Q: What does r2SCAN+rVV10 on rev-vdW-DF2 geometries give for an ordered monolayer of the thiol C6HF5S (R-SH → RS* + ½ H2, R = pentafluorophenyl) on bare (100)-oriented TiN surface (areal density 2.8 nm⁻², 1-molecule supercell) (remark: this kind of calculation missed its lab check; such changes were mostly too negative)?
A: The WF shift vs. uncoated substrate is 2.01 eV.

Q: What does r2SCAN+rVV10 on rev-vdW-DF2 geometries give for an ordered monolayer of the amine C10H6F17N (R-NH2 → RNH2*, R = 1H,1H,2H,2H-perfluorodecyl) on pristine Cu(100) (areal density 3.16 nm⁻², 1-molecule supercell) (remark: this kind of calculation missed its lab check; such changes were mostly too negative)?
A: The WF shift vs. uncoated substrate is -0.82 eV.

Q: What does BEEF-vdW on rev-vdW-DF2 geometries give for an ordered monolayer of the phosphonic acid C10H6F17O3P (R-PO(OH)2 → RPO3H* + ½ H2, R = 1H,1H,2H,2H-perfluorodecyl) on bare (110)-oriented NiAl surface (areal density 2.47 nm⁻², 2-molecule supercell) (remark: this kind of calculation missed its lab check; such changes were mostly too negative)?
A: The WF shift vs. uncoated substrate is -0.20 eV.

Q: What does rev-vdW-DF2 give for an ordered monolayer of the sulfonic acid C8H18O3S (R-SO3H → RSO3* + ½ H2, R = octyl) on pristine Ni(111) (areal density 3.21 nm⁻², 1-molecule supercell) (remark: this kind of calculation missed its lab check; such changes were mostly too negative)?
A: The WF shift vs. uncoated substrate is 0.14 eV.

Task: estimate the optB88-vdW on rev-vdW-DF2 geometries result for an ordered monolayer of the aminosilane C8H21NSi (O-H* + R-SiMe2(NMe2) → O-SiMe2R* + HNMe2, R = butyl) on hydroxylated wurtzite ZnO(0001), with 5.6 bridging OH per nm² (2.22 molecules per nm², 2 per cell) (remark: this kind of calculation missed its lab check; the polar slab has an unscreened field; such changes were mostly too negative).
Answer: WF shift vs. uncoated substrate (flat-band vacuum-level step) 0.67 eV

Task: estimate the optB88-vdW on rev-vdW-DF2 geometries result for an ordered monolayer of the phosphonic acid C4H11O3P (R-PO(OH)2 → RPO3H* + ½ H2, R = butyl) on bare ZrN(100) (3.18 molecules per nm², 1 per cell) (remark: this kind of calculation missed its lab check; such changes were mostly too negative; noisy by about 0.05 eV).
Answer: WF shift vs. uncoated substrate 0.26 eV

Task: estimate the BEEF-vdW on rev-vdW-DF2 geometries result for an ordered monolayer of the thiol C4H10S (R-SH → RS* + ½ H2, R = butyl) on bare θ-TaN(0001), ending in Ta (4.48 molecules per nm², 1 per cell) (remark: this kind of calculation missed its lab check; such changes were mostly too negative).
Answer: WF shift vs. uncoated substrate -1.86 eV

Task: estimate the r2SCAN+rVV10 on rev-vdW-DF2 geometries result for an ordered monolayer of the carboxylic acid C8H8O2 (R-COOH → RCOO* + H*, R = benzyl, H* on a surface anion) on bare GaN(10-10) (4.06 molecules per nm², 2 per cell) (remark: this kind of calculation missed its lab check; such changes were mostly too negative).
Answer: WF shift vs. uncoated substrate (flat-band vacuum-level step) -0.76 eV